When a shorted capacitor of polar (Pca21) ZrO2 (001) between W(110) electrodes (8 cation planes thick, bcc W strained to fit the film, abrupt single-domain model, polarization counted from cubic fluorite, polarized from bottom to top, with one O moved from the film's outermost layer into the electrode at the bottom interface, one per 80 Å², neutral cell, planes counted from the interface that the polarization points away from) is calculated with r²SCAN+rVV10 (remark: not checked against measurements), the DOS at the Fermi level in cation layer 7 is 0.0073 per eV per cation and the DOS at the Fermi level in cation layer 8 is 0.18 per eV per cation.
When interstitial hydrogen near the SiO₂-on-Si₀.₇₅Ge₀.₂₅(110) interface, Si₀.₇₅Ge₀.₂₅ strained to Si (9.4 Å into the Si0.75Ge0.25 from interface 2, bonded to 1 Ge + 1 Si at charge +1, bonded to 1 Si at charge -1, Fermi level at the VBM of Si0.75Ge0.25, against H2 molecules) is calculated with hybrid DFT (HSE06) (remark: one site in one model; includes a wider rearrangement of the stack; not checked against measurements), the formation energy for a defect charge of +1 is 1.11 eV and the formation energy for a defect charge of 0 is 1.82 eV.
When a single Ru adatom on bare Si(100), with buckled dimers (p(2×2)) (including any reaction with the surface) is calculated with HSE06+D3(BJ)//r²SCAN+rVV10 (remark: the same calculation in r2SCAN+rVV10 missed its lab check; an atom lies within the surface; it reacts with the surface, and a lower structure may well be missing), the −E_ads, relative to the free atom (positive for stable adsorption) is 6.58 eV.
When the gas-phase reaction SiF4(thf) → SiF4 + THF (thf: tetrahydrofuran) is calculated with ωB97M-V//PBE0-D3(BJ) (remark: not checked against measurements), the enthalpy of bond dissociation at 298 K is 28.6 kJ mol⁻¹ and the Gibbs free energy of reaction at 298 K and 1 bar is -16 kJ mol⁻¹.
We ran HSE06 ΔSCF on r²SCAN geometries on niobium substituting for hafnium adjacent to aluminum substituting for hafnium in monoclinic HfO₂ (charge 0, atom: Nb with 7 O at 1.93 to 2.31 Å, part of the defect) (remark: such values missed their lab check, which had only other elements) and found that its ΔEB(Nb 3d) relative to Nb_Hf (q = +1) is -0.47 eV.
When the etch step (*N)2(*NH)SiF + HF(g) + H2O(g) → (*N)(*NH)SiF2 + *NH + H2O(g) (HF breaking the Si-N back bond (to *N), with H2O as the proton's relay) on a-Si₃N₄ (4.3 F nm⁻², 4.3 NH nm⁻²) (fourfold-coordinated Si, initially 1.59 Å from F and 1.69/1.80/1.84 Å from its N neighbors, 1.80 Å bond dissociates, 1.16 nm² simulation cell) is calculated with r²SCAN+rVV10 (remark: one patch of a glass that a learned potential made; one site of one small amorphous model; the surface is metastable, as it has a lower form), the position of the slab's highest filled level prior to reaction, with the vacuum level set to zero is -6.24 eV, the vacuum-referenced lowest unoccupied eigenvalue of the slab prior to the step is -2.20 eV, the transition-state shift in the cell's outward dipole moment, referenced to the surface before the step is 0.40 e Å and the transition-state Hirshfeld charge of the reacting nitrogen atom is -0.30 e.
When an O atom (bonded to 2 Ga and 1 Zn; 2.14 Å from the defect) at interstitial H (charge -1; as a hydroxyl; nearest metals Zn at 2.4 Å, Zn at 2.5 Å, In at 2.6 Å, Ga at 2.9 Å and Ga at 3.3 Å) in amorphous In-Ga-Zn oxide (In:Ga:Zn = 2:3:1) is calculated with DFT (r2SCAN) (remark: not checked against measurements; a learned potential made the glass; metals trap two of the electrons, and in HSE06 such forms are almost never as stable as charge +1; includes a lasting rearrangement of the glass; without the cell's charged background, about 0.2 eV higher per unit of positive charge; with the core hole its sign may differ), the O 1s binding energy shift without final-state effects, relative to the O average in the defect-free film is 0.56 eV and the change in the atom's initial-state O 1s binding energy on introducing the defect is 0.02 eV.
When B on Al's site next to Li on Al's site in wurtzite AlN (P63mc) (charge -1, spin 1/2, about C1 symmetry) is calculated with PBEsol on HSE06 geometries, the total spin population on the Al atoms is 0.02 electrons, the total spin population on the B atoms is -0.01 electrons, the total spin population on the Li atoms is 0.02 electrons and the total spin population on the N atoms is 0.96 electrons.
When [Ge(C₆H₅O₃)(OH)₃(H₂O)] in aqueous solution (distorted octahedral, singlet, ligand bound by 1 carbonyl O and 1 phenolic O; ligand, in any protonation state: maltolate) is calculated with ωB97M-V/SMD//B3LYP-D4 with no outer waters, the orbital energy of the HOMO is -8.889 eV, the LUMO energy level (E_LUMO, potentially a diffuse state) is 0.229 eV, the implicit solvation energy is -113.1 kJ mol⁻¹ and the dipole moment is 10.43 D.
We ran r²SCAN ΔSCF on r²SCAN+rVV10 geometries on an O atom (in CH3O; bonded to C, and to Si of the surface) of reacted MeOH (split into CH3O (on Si) and H (on C)) on bare 4H-polytype SiC(112̄0) (surface coverage 0.93 nm⁻²) (remark: not checked against measurements; other products may be lower) and found that its ΔBE(O 1s) vs. O bonded to H and C in MeOH(g) is -2.46 eV, its initial-state part of the O 1s shift (relative to O bonded to H and C in gaseous MeOH) is 0.25 eV and its final-state (screening) part of the O 1s shift (relative to O bonded to H and C in gaseous MeOH) is -2.71 eV.
When a freestanding 3.22 nm (010) film of ZrSi₂ (Cmcm) (21-atomic-layer slab, Si-terminated on both sides, unrelaxed spacing of 2.14 Å to the subsurface Zr layer) is calculated with PBEsol on rescaled r²SCAN geometries (remark: not checked against measurements), the E − E_bulk per atom (0 K, μ of excess atoms set to that of diamond-cubic Si) is 0.121 eV per atom and the excess energy per unit nominal surface area at 0 K with diamond-structure silicon as the reference for surplus atoms is 1.89 J/m².
We ran rev-vdW-DF2 on the elementary step Ni(CH₂CHCH₂)₂* → Ni(CH₂CHCH₂)(CH₂CHCH)* + H* on NiAl(110) (Al/Ni termination, CH₂CHCH₂ precoverage 2.1 nm⁻²) (0.94 nm² surface supercell) (remark: this method missed its lab check on clean surfaces' barriers) and found that its activation barrier relative to the adsorbed reactant is 0.74 eV.
When an O atom (neighbours Ga at 1.80 Å (which has 4 O), In at 2.07 Å (6 O), Zn at 2.09 Å (5 O)) in amorphous In-Ga-Zn oxide (In:Ga:Zn = 1:4:1) (defect-free, quenched sample 7, 1 eV broadening, energy scale calibrated to ZnO's measured peak) is calculated with LAK with a full core hole on r²SCAN geometries (remark: not checked against measurements; a learned potential made the glass), the maximum cross-section σ_max of the 1st of 4 O K-edge absorption peaks is 0.92 Mb, the cross section at the 2nd of 4 maxima in the O K-edge NEXAFS is 0.88 Mb, the O K-edge XAS peak height (absolute cross section, 3rd of 4 peaks) is 0.56 Mb and the O K-edge NEXAFS peak height (absolute cross section, 4th of 4 peaks) is 0.45 Mb.
We ran r²SCAN+rVV10 on the band of the symmetric Sn-F stretch of F bonded to two Sn (6 modes per cell) on fluorinated rutile SnO2(110), with 4.7 terminal F and 4.7 bridging F per nm² (1.3 nm² cell) and found that its d_avg of the bonds involved in the stretching mode is 2.086 Å and its interatomic force constant along the bond axis, from the Cartesian Hessian is 7.1 eV/Å².
We ran optB88-vdW//rev-vdW-DF2 on H loss from SiH₂OCH₃* to give SiHOCH₃* and H* on the Si-terminated (210) facet of HfSi (axis convention b < c < a) (remark: not checked against measurements) and found that its reaction energy for separately adsorbed reactants and products is 0.11 eV.
When ruthenium substituting for lead in B1 PbS is calculated with r²SCAN+rVV10 with HSE06 band edges (remark: spin-orbit coupling matters here, and is left out; less sure for a partly filled d or f shell; a charge may not be stable; this method missed its lab check), the (+3/+2) triple donor level above the valence band is 0.03 eV, the (+3/+2) triple donor level below the conduction band is 0.78 eV, the (+2/+1) double donor level above the valence band is 0.22 eV and the (+2/+1) double donor level below the conduction band is 0.58 eV.